First-principles data

Calculations on CsRb2MgBr5 (Immm) (biaxially strained by -0.75% in the (100) plane) with DFT (r2SCAN) yield an E(ε) − E(0) of 0.489 meV atom⁻¹ and a mean biaxial stress (tension positive) of -0.288 GPa.
Calculations on wurtzite GaAs (P6_3mc) (ε_biax = +3% in the (11-20) plane, all other strains zero) with Tersoff (force field) yield an E(ε) − E(0) of 20.62 meV atom⁻¹ and a mean biaxial stress (tension positive) of 4.569 GPa.
Calculations on SrGaN (P4/nmm) (uniaxial strain ε = -1% along [100]) with MACE-MPA-0 (machine-learned potential) yield an E(ε) − E(0) of 0.453 meV atom⁻¹ and a uniaxial normal stress (compression negative) of -0.752 GPa.
Calculations on alpha-SnS (Pnma) (-2% uniaxial strain along [001]) with DFT (PBEsol) (remark: doubtful: it relaxed to a cell whose proportions differ from the given one's by over 8%) yield an E(ε) − E(0) of 0.790 meV atom⁻¹ and a uniaxial normal stress (compression negative) of -0.552 GPa.
With MEAM (force field), we obtain for VPd3 (Pm-3m) (+1.5% uniaxial strain along [111]) (remark: not the ground state) an E(ε) − E(0) of 2.418 meV atom⁻¹ and a uniaxial normal stress (compression negative) of 3.558 GPa.
With MACE-MPA-0 (machine-learned potential), we obtain for Ga4AlBN6 (R3) (uniaxial strain ε = -2% along [0001]) an E(ε) − E(0) of 3.691 meV atom⁻¹ and a uniaxial normal stress (compression negative) of -5.729 GPa.
With PET-OMAD-S+D3(BJ) (machine-learned potential), we obtain for reidite (ZrSiO4) (I4_1/a) (biaxially strained by +2.4% in the (001) plane) an E(ε) − E(0) of 16.41 meV atom⁻¹ and a mean biaxial stress (tension positive) of 11.04 GPa.
With CHGNet 0.3.0+D3(BJ) (machine-learned potential), we obtain for K2Ba2BiSb (P-4m2) (biaxially strained by -1.5% in the (100) plane) an E(ε) − E(0) of 0.813 meV atom⁻¹ and a mean biaxial stress (tension positive) of -0.221 GPa.
With DFT (PBEsol), we obtain for CsSnF2Br (Cm) (under uniaxial strain of +1.5% in the [010] direction, other dimensions fixed) an E(ε) − E(0) of 0.435 meV atom⁻¹ and a uniaxial normal stress (compression negative) of 0.303 GPa.
With vdW-DF3-opt1, we obtain for delafossite YCuO2 (R-3m) (-1% biaxial strain in the (11-20) plane) an E(ε) − E(0) of 2.873 meV atom⁻¹ and a mean biaxial stress (tension positive) of -2.675 GPa.
Calculations on Ta4Au (I4/m) (ε_biax = +2% in the (110) plane, all other strains zero) with EAM (force field) (remark: doubtful: it relaxed to a cell whose proportions differ from the given one's by over 8%) yield an E(ε) − E(0) of 15.95 meV atom⁻¹ and a mean biaxial stress (tension positive) of 6.763 GPa.
Calculations on B31 NiSi (biaxially strained by +2% in the (100) plane) with HSE03 (remark: doubtful) yield an E(ε) − E(0) of 6.161 meV atom⁻¹.
With DFT (PBEsol), we obtain for SrZnO2 (R-3m) (biaxially strained by -1.2% in the (0001) plane) an E(ε) − E(0) of 1.981 meV atom⁻¹ and a mean biaxial stress (tension positive) of -1.145 GPa.
Calculations on BeCdSi2As4 (I-4) (uniaxial strain ε = -0.75% along [001]) with DFT (r2SCAN) yield an E(ε) − E(0) of 0.308 meV atom⁻¹ and a uniaxial normal stress (compression negative) of -0.613 GPa.
With DFT (PBEsol), we obtain for LiO (P42/mnm) (+1.6% uniaxial strain along [100], other dimensions held) an E(ε) − E(0) of 0.387 meV atom⁻¹ and a uniaxial normal stress (compression negative) of 0.813 GPa.
Calculations on In5GaP4Sb2 (C222) (+1% uniaxial strain along [010]) with MACE-MPA-0 (machine-learned potential) yield an E(ε) − E(0) of 0.341 meV atom⁻¹ and a uniaxial normal stress (compression negative) of 0.394 GPa.
Calculations on AgCuAl2O4 (P-6m2) (biaxially strained by -3.6% in the (0001) plane) with LDA+U yield an E(ε) − E(0) of 34.92 meV atom⁻¹ and a mean biaxial stress (tension positive) of -16.56 GPa.
Calculations on Zn5S2SeTe2 (R3m) (uniaxial strain ε = +1.5% along [1-100]) with DFT (r2SCAN) yield an E(ε) − E(0) of 1.291 meV atom⁻¹ and a uniaxial normal stress (compression negative) of 1.164 GPa.
With PET-OMat-S (machine-learned potential), we obtain for Mo (uniaxial strain ε = -0.5% along [110]) an E(ε) − E(0) of 0.345 meV atom⁻¹ and a uniaxial normal stress (compression negative) of -1.382 GPa.
Calculations on La6MoO12 (R-3) (ε_biax = +1.5% in the (10-10) plane, all other strains zero) with MACE-MPA-0 (machine-learned potential) yield an E(ε) − E(0) of 5.733 meV atom⁻¹ and a mean biaxial stress (tension positive) of 3.614 GPa.
With DFT (PBEsol), we obtain for Al2B6N5P3 (P3m1) (biaxially strained by -1.5% in the (0001) plane) an E(ε) − E(0) of 6.434 meV atom⁻¹ and a mean biaxial stress (tension positive) of -7.682 GPa.
Calculations on Cd5STe4 (I-4) ([001]–[110] shear strain: +2.25%) with DFT (PBEsol) yield an E(ε) − E(0) of 1.047 meV atom⁻¹ and a shear stress component of 0.467 GPa.
Calculations on Hf2SnS4Se2 (P-3m1) (+1.8% shear strain between [0001] and [1-100]) with r²SCAN+D3(BJ)-ATM yield an E(ε) − E(0) of 0.168 meV atom⁻¹ and a shear stress component of 0.121 GPa.
Calculations on CuSiO3 (Pmma) (biaxially strained by -0.5% in the (001) plane) with SevenNet-0+D3(BJ) (machine-learned potential) (remark: not the ground state) yield an E(ε) − E(0) of 0.256 meV atom⁻¹ and a mean biaxial stress (tension positive) of -0.721 GPa.
With DFT (PBEsol), we obtain for Sc4Se3STe2 (C2) (biaxially strained by -1% in the (010) plane) an E(ε) − E(0) of 2.041 meV atom⁻¹ and a mean biaxial stress (tension positive) of -1.310 GPa.
With DFT (LDA), we obtain for Mg3ZnO4 (P4/mmm) (under uniaxial strain of -4.5% in the [100] direction, other dimensions fixed) an E(ε) − E(0) of 23.11 meV atom⁻¹ and a uniaxial normal stress (compression negative) of -18.38 GPa.
With PET-OMat-S (machine-learned potential), we obtain for DyIrSi3 (I4mm) (+2% uniaxial strain along [100], other dimensions held) an E(ε) − E(0) of 3.567 meV atom⁻¹ and a uniaxial normal stress (compression negative) of 3.214 GPa.
Calculations on SrHfO3 (Cmcm) (biaxially strained by +1% in the (001) plane) with DFT (PBEsol) yield an E(ε) − E(0) of 2.515 meV atom⁻¹ and a mean biaxial stress (tension positive) of 2.990 GPa.
Calculations on rhombohedral LaAlO3 (R-3c) (under uniaxial strain of +1.6% in the [0001] direction, other dimensions fixed) with DFT (PBEsol) yield an E(ε) − E(0) of 3.382 meV atom⁻¹ and a uniaxial normal stress (compression negative) of 6.163 GPa.
Calculations on Sc2InAlN4 (P4mm) (biaxially strained by +1.5% in the (001) plane) with PET-OMat-S (machine-learned potential) yield an E(ε) − E(0) of 4.759 meV atom⁻¹ and a mean biaxial stress (tension positive) of 4.361 GPa.
With DFT (PBEsol), we obtain for AlBAs2 (P-4m2) (ε_biax = +1% in the (001) plane, all other strains zero) an E(ε) − E(0) of 2.316 meV atom⁻¹ and a mean biaxial stress (tension positive) of 2.039 GPa.
With PET-MAD-S 1.6 (machine-learned potential), we obtain for IrAg2CuAl4 (P3m1) (uniaxial strain ε = +1.6% along [11-20]) an E(ε) − E(0) of 1.772 meV atom⁻¹ and a uniaxial normal stress (compression negative) of 2.249 GPa.